The reaction F* + H* → HF(g) (recombinative desorption) at the two atoms of one dimer (Si-F and Si-H) on otherwise clean Si(001)-2×1 (2.36 nm² cell) was studied in r2SCAN+rVV10, where its zero-point correction to ΔE_rxn, to the separated products equals -0.04 eV.

the aqueous conversion of [Hf(C2H5O2)(OH)(H2O)6]²⁺ (dodecahedral, singlet, ligand bound by 1 alcohol O, protonated at alcohol O) to [Hf(C2H5O2)(OH)(H2O)5]²⁺ (pentagonal bipyramidal, singlet, ligand bound by 1 alcohol O, protonated at alcohol O) (balanced by liquid water; ligand, in any protonation state: ethylene glycol) was studied in ωB97M-V/SMD//B3LYP-D4 with no outer waters (remark: not checked against measurements), where its standard free energy change ΔG° at 25 °C equals -7.5 kJ/mol.

Within r2SCAN, an Ti atom dissolved interstitially in amorphous Al₃O₃N (charge state +1, ground-state site in each structural model, averaged over models) (remark: a learned potential made the glass; charge or spin leaves the guest in some cells) is found to have a Bader charge of Ti of 1.19 e and a net spin magnetization of 2 μB.

Within RPBE//r2SCAN+rVV10, the etch step (*O)2Si(OH)2 + H2O(g) → (*O)Si(OH)3 + *OH (H2O breaking the Si-O back bond, with a neighbouring group of the surface as the proton's relay; once the site has reacted with 1 H2O) on amorphous SiO2 with 1.4 free OH per nm² (at the Si that starts bonded to O at 1.61, O at 1.62, O at 1.63 and O at 1.63 Å, whose 1.63 Å bond breaks, 1.45 nm² cell) (remark: r2SCAN+rVV10 missed its lab check on barriers; one patch of a glass that a learned potential made; one site of one small amorphous model; the surface is metastable, as it has a lower form) is found to have an E(TS) − E(adsorbed reactants) of 2.15 eV, a ΔE_TS vs. isolated reactants of 2.14 eV and a backward activation energy E_a,b of 1.90 eV.

Within PBEsol on rescaled r2SCAN geometries, a free-standing 0.68 nm thick (11-20) film of Ru (P63/mmc) (5 atomic layers, with 5 N atoms/nm² adsorbed in an ordered layer on the top face) (remark: functionals differ widely on its moments) is found to have a largest atomic moment, m_max of 0.00 μB.

Within rev-vdW-DF2, adsorbed CH₃N(CH₃)CH₂CHCH₂ on Ni–Si-terminated NiSi(010) (lattice constants ordered b < a < c) is found to have a change in zero-point energy upon adsorption of 0.08 eV, a Bader charge on the adsorbate (net) of -1.26 e, a work function shift on adsorption at 1 adsorbate per 1.16 nm² of -1.28 eV and a highest harmonic vibrational frequency of the adsorbate of 3038 cm⁻¹.

A Zn atom (bonded to 4 O; 3.71 Å from the defect) at an O vacancy (charge 0; the missing O was bonded to 4 Zn; nearest metals Zn at 1.6 Å, Zn at 1.7 Å, Zn at 1.8 Å, Zn at 1.8 Å and Ga at 3.5 Å) in a-In–Ga–Zn–O with cation ratio In:Ga:Zn = 1:1:4 was studied in r2SCAN (remark: not checked against measurements; a learned potential made the glass; with the core hole its sign may differ), where its initial-state chemical shift of the Zn 1s binding energy from its mean in the defect-free film equals -0.26 eV and its initial-state Zn 1s core-level binding energy shift relative to the same atom in the defect-free structure equals -0.01 eV.

Within PW6B95-D3(BJ)//ωB97X-D3(BJ), the addition channel of the gas-phase WO₂Cl₂ + HBr reaction leading to WO(OH)BrCl₂ (remark: not checked against measurements; part of the path wasn't followed, so the barrier may be higher) is found to have a Δ‡H at 298 K (singlet PES, referenced to separated reactants) of 32.6 kJ/mol.

Within PBE0-D3(BJ)//ωB97X-D3(BJ), the gas-phase ligand exchange GeH3Cl + SiH4 → GeH4 + SiH3Cl (remark: not checked against measurements) is found to have a Δ‡H at 298 K (singlet PES, referenced to separated reactants) of 169.5 kJ/mol.

Within r2SCAN+rVV10, the ligand transfer F* + TiCl4 → Cl* + TiFCl3, which hands Cl to a top Al atom (originally bonded to 6 F; already with 2 Cl in place of as many F) on six-coordinate site of α-AlF₃(011̄2) (surface unit cell of 1.92 nm²) (remark: the ligand ends on another atom) is found to have a ΔZPE of reaction (separated reactants → separated products) of -0.01 eV.

Within r2SCAN, solute Ta atoms in titanium disilicide (TiSi₂) (Cmcm, #63) (chemical potentials bounded by the elemental phases or spontaneous vacancy formation, competing compounds not considered) (remark: this method missed its lab check; this route is in doubt) is found to have a Q (V_Ti mechanism, equilibrium, Ti-rich, from the most stable site) of 8.07 eV and an activation energy for Ti-vacancy-mediated diffusion at equilibrium under Si-rich conditions, referenced to the most stable site of 6.62 eV.

the surface reaction CH₃OH* → CH₂OH* + H* over Rh(111) in the presence of 1.9 adsorbed acac groups per nm² (1.57 nm² cell, acac: acetylacetonate) was studied in rev-vdW-DF2 (remark: this method missed its lab check on clean surfaces' barriers; the barrier may be too high, as the path starts above the reactants' lowest state; any barrier to entering the layer is left out), where its TS energy vs. gas-phase reactant equals -0.18 eV.